First-principles data

[r2SCAN+rVV10] isolated Pb atom on free-standing monolayer h-BN with a tetravacancy (one N and its 3 neighbours removed) whose 6 rim sites are occupied by O, where it lands: Bader charge of Pb = 0.06 e, Hirshfeld moment of Pb = 1.72 μB, net spin moment = 2 μB, shortest Pb-O distance = 2.94 Å
[r2SCAN+rVV10] one Pb atom on a free-standing trigonal-prismatic (1H) WS₂ monolayer missing two adjacent S atoms from its upper face, where it lands from above: Bader charge of Pb = 0.52 e, Hirshfeld moment of Pb = 0.33 μB, net spin moment = 2 μB, shortest Pb-W distance = 3.03 Å
[r²SCAN] one excess Pb atom in hydrogenated a-SiN at 20 at.% H, charge 0, mean over cells (remark: the glass is a bond-switching model; a saddle is unconfirmed): Bader charge of Pb (at the transition state of migration) = 1.03 e, net spin moment (at the transition state of migration) = 0.0 μB, distance from Pb to its nearest atom (at the transition state of migration) = 2.19 Å, strain energy of the glass (at the transition state of migration) = 5.92 eV